DFT results

## Co3CuAl2 [P3m1], (11-20) surface, 6.5 Å film
GGA-PBEsol results
magnetic moment per atom: 0.63 μB per atom

## Sc6IrCo5 [Cmmm]
r2SCAN+rVV10 results
average DOS within approximately ±0.4 eV of the Fermi level: 0.484 states/eV per atom
spin polarization near E_F: -12.23 %
largest on-site spin moment: 1.142 μ_B

## Rh2Ni3 [Immm], (001) surface, 6.4 Å film
GGA-PBEsol results
work function Φ: 4.81 eV

## MoAl [Fd-3m], (001) surface, 7.7 Å film
HSE results
theoretical E_gap: 0.00 eV